Computed values

At the r2SCAN+rVV10 level, tetragonal MgSi₅P₂ [P4̄m2] shows a magnetization M of 0.00 μ_B/atom. At the r²SCAN level, cubic OsIrAl₂ [Fm3̄m] shows a magnetization M of 0.00 μ_B/atom. At the r2SCAN+rVV10 level, PbYMn2Te8 [P4mm] shows a magnetization M of 0.00 μ_B/atom. According to r²SCAN, BaCu2O4 [I41/a] has a magnetization M of 0.00 μ_B/atom.